First-principles data

crystal	symmetry	functional	estimated Eem (Ce³⁺, 5d→4f) [eV]
rhombohedral K2Ba5Mg3H18 (potassium barium magnesium hydride)	R-3m, rhombohedral	an estimate of Ce³⁺'s light (r2SCAN+U ΔSCF and a learned potential's force constants, scaled to measurement)	1.84